Calculated properties

Q: What does PBE give for a 2D sheet of Zn6P3I2Cl (remark: doubtful)?
A: The CBM depth below vacuum is 3.04 eV.

Q: What does PBEsol give for the (010) surface plane of monoclinic ordered Zr0.5Ti0.5O2 [Pc] (thickness t = 14.9 Å)?
A: The CBM depth below vacuum is 4.17 eV.